DFT results

formula & symmetry & case & method & result \\
\hline
BiAsSe2Te & - & freestanding sheet, in-plane ε_xx = ε_yy = +1% & GGA-PBE & mean distance to the closest neighbouring atom 2.831 angstrom; thickness between the outermost atoms 6.996 angstrom; minimum first-shell distance around Te 3.004 angstrom; distance from Te to its farthest first-shell neighbor 3.267 angstrom \\
Hg2SSe & P3m1 & on the lattice of Cd2SSe & GGA-PBEsol & mean distance to the closest neighbouring atom 2.554 angstrom; average nearest-neighbor distance at the 4-coordinate Hg site 2.583 angstrom \\
PdNiGe2 & Pmn2_1 & ε_biax = -3.6% in the (001) plane, all other strains zero & GGA-PBEsol & mean distance to the closest neighbouring atom 2.360 angstrom; minimum first-shell distance around Ge 2.351 angstrom; distance from Ge to its farthest first-shell neighbor 2.746 angstrom \\
AuGaZr2O6 & Pmm2 & using the AuInZr2O6 cell parameters & GGA-PBEsol & mean distance to the closest neighbouring atom 2.001 angstrom; average nearest-neighbor distance at the 6-coordinate Ga site 2.287 angstrom \\